{"formula": "non-crystalline Te0.53Ge0.47", "xc": "r²SCAN+rVV10", "remark": "a learned potential made the glass", "harmonic specific heat at 100 K [J/g·K]": 0.193, "harmonic specific heat at 150 K [J/g·K]": 0.218, "harmonic specific heat at 200 K [J/g·K]": 0.229, "harmonic specific heat at 250 K [J/g·K]": 0.235, "harmonic specific heat at 300 K [J/g·K]": 0.238, "harmonic specific heat at 400 K [J/g·K]": 0.241}
{"formula": "non-crystalline hafnium aluminum lanthanum yttrium oxynitride (Hf0.33Al0.24La0.23Y0.2O0.921N0.496)", "xc": "r²SCAN with HSE06's shift", "remark": "a learned potential made the glass", "calculated Tauc band gap [eV]": 3.544, "n(633 nm)": 2.196}